Within GGA-PBEsol, Ni6CoSi7 (P4/mmm) (-0.5% biaxial strain in the (100) plane) is found to have a density of states within about 0.4 eV of the Fermi level of 0.377 states/eV per atom, an energy relative to the unstrained cell of 0.296 meV/atom and a mean in-plane stress, positive in tension of -0.702 GPa. orthorhombic HfTaW₆S₁₂Se₄ (Imm2) was studied in MGGAC, where its density of states within about 0.4 eV of the Fermi level equals 0.153 states/eV per atom. monoclinic CaPdGa (P2₁/c) (+1% isotropic strain within the (100) plane) was studied in HSE06 hybrid DFT, where its density of states within about 0.4 eV of the Fermi level equals 0.308 states/eV per atom. Within GGA-PBEsol, tetragonal LuFeNO (P4/mmm) (all spins aligned parallel) is found to have a density of states within about 0.4 eV of the Fermi level of 0.611 states/eV per atom, a spin polarisation near the Fermi level of -74.11 % and a largest spin moment on one atom of 3.215 μB. Within r2SCAN+D3(BJ), trigonal W₃ZrS₇Te (P3m1) (under 2 GPa) (remark: doubtful: the average over energy may be far from the value at the Fermi level itself, and can even change the other way) is found to have a density of states within about 0.4 eV of the Fermi level of 0.151 states/eV per atom. Within r2SCAN meta-GGA, tetragonal ZrCo₂Si₂ (I4/mmm) is found to have a density of states within about 0.4 eV of the Fermi level of 0.485 states/eV per atom. Within BEEF-vdW, trigonal InSnCu₂ (P3̄m1) (ordered P3̄m1 structure with 75% unlike-atom pairs) is found to have a density of states within about 0.4 eV of the Fermi level of 0.348 states/eV per atom. Within HSE06 hybrid DFT, cubic lutetium dodecaboride (Fm3̄m) is found to have a density of states within about 0.4 eV of the Fermi level of 0.064 states/eV per atom. triclinic HfTiZr₂O₂ (P1) (under 1.5 GPa) was studied in mBEEF, where its density of states within about 0.4 eV of the Fermi level equals 0.320 states/eV per atom. Zr2MnS4 (Fd-3m) (spins alternating (001) planes) was studied in DFT-LDA, where its density of states within about 0.4 eV of the Fermi level equals 0.567 states/eV per atom and its largest spin moment on one atom equals 3.608 μB. monoclinic Y₄CoCuPd (P2/m) was studied in HSEsol+SOC, where its density of states within about 0.4 eV of the Fermi level equals 0.566 states/eV per atom. rhombohedral Ti₇Mo₆ (R3̄m) (biaxially strained by +1.5% in the (0001) plane, cell otherwise fixed) was studied in GGA-PBEsol, where its density of states within about 0.4 eV of the Fermi level equals 1.145 states/eV per atom, its energy relative to the unstrained cell equals 8.826 meV/atom and its mean in-plane stress, positive in tension equals 6.030 GPa. Within HSE06 hybrid DFT, monoclinic Ta₃W₆Mo₂ (C2/m) is found to have a density of states within about 0.4 eV of the Fermi level of 0.353 states/eV per atom. rhombohedral Co₂PtAl₄ (R3̄m) (ordered R3̄m structure with 50% unlike-atom pairs) was studied in GGA-PBEsol, where its density of states within about 0.4 eV of the Fermi level equals 0.470 states/eV per atom and its energy relative to the R-3m order with 100% unlike pairs equals -42.45 meV/atom. Within r2SCAN meta-GGA, monoclinic TaV₂Rh₃Ni₆ (C2/m) is found to have a density of states within about 0.4 eV of the Fermi level of 0.843 states/eV per atom. Within GGA-PBEsol, trigonal HfTa₃Si₂C₆ (P3m1) is found to have a density of states within about 0.4 eV of the Fermi level of 0.264 states/eV per atom. Within DFT-LDA, Zr4Ir4FeCoNi2Al4 (I-42m) is found to have a density of states within about 0.4 eV of the Fermi level of 0.583 states/eV per atom, a spin polarisation near the Fermi level of 8.96 % and a largest spin moment on one atom of 0.642 μB. Within GGA-PBEsol, Ta4ReS10 (Cm) is found to have a density of states within about 0.4 eV of the Fermi level of 0.400 states/eV per atom. UB12 (Fm-3m) was studied in r2SCAN-L, where its density of states within about 0.4 eV of the Fermi level equals 0.298 states/eV per atom. Within GGA-PBEsol, triclinic FeCo₃Pd (P1̄) (ordered P1̄ structure with 62% unlike-atom pairs) is found to have a density of states within about 0.4 eV of the Fermi level of 1.055 states/eV per atom, a spin polarisation near the Fermi level of -56.53 %, a largest spin moment on one atom of 2.695 μB and an energy relative to the Cm order of -8.776 meV/atom. Within DFT-LDA, monoclinic Ir₂Bi₅O₁₂ (C2/m) (+0.75% shear, axes [001] and [010]) is found to have a density of states within about 0.4 eV of the Fermi level of 0.324 states/eV per atom. Within HSE06 hybrid DFT, trigonal TiSn₃S₇Te (P3m1) (uniaxial strain ∥ [112̄0]: +2.4%, transverse dimensions constant) (remark: doubtful: the average over energy may be far from the value at the Fermi level itself, and can even change the other way) is found to have a density of states within about 0.4 eV of the Fermi level of 0.179 states/eV per atom. LiZrPdGa (P-43m) was studied in AM05, where its density of states within about 0.4 eV of the Fermi level equals 0.284 states/eV per atom. Within HSE06 hybrid DFT, TiNiPt2AlGa (Pmm2) (Pmm2 order with 50% unlike pairs) is found to have a density of states within about 0.4 eV of the Fermi level of 0.475 states/eV per atom.